Task: estimate the DFT-LDA result for Cs2Mg2PAs (P4mm).
Answer: average electron effective mass 0.15 mₑ

Q: What does DFT-LDA give for ZnIn2SiO6 (R3)?
A: The average electron effective mass is 0.24 mₑ.

Task: estimate the AK13 result for In6AlP4As3 (R3m).
Answer: average electron effective mass 0.12 mₑ

Q: What does DFT (PBEsol) give for MgLu2HfO6 (R3)?
A: The average electron effective mass is 0.42 mₑ.